When GeBiSbSe₄ [Cm, monoclinic] is calculated with sX-LDA (remark: doubtful: it includes the strain energy of another functional's geometry), the energy relative to the Pm order with 67% unlike pairs is 3.259 meV/atom.